[HSE06] NbRh2Al3 (P4/mmm), +2% biaxial strain in the (001) plane: V/N = 14.5 Å³ per atom
[LDA] Li2SnI6 (R-3): V/N = 31.2 Å³ per atom
[rMS-RPBEl] LiSr₂AsO (P4/mmm, #123): V/N = 22.0 Å³ per atom
[PBEsol] GaAlPN (P4̄m2, #115): V/N = 15.1 Å³ per atom
[r²SCAN] Al₄BAs₅ (R3m, #160): V/N = 21.1 Å³ per atom
[SevenNet-l3i5 (machine-learned potential)] Li₃RhO₄ (Cmmm, #65) (remark: not the ground state): V/N = 9.0 Å³ per atom
[PBEsol] BaCuZn₂ (R3m, #160): V/N = 22.7 Å³ per atom
[vdW-DF-cx] LaSc₂Ga₃ (P4/mmm, #123): V/N = 20.8 Å³ per atom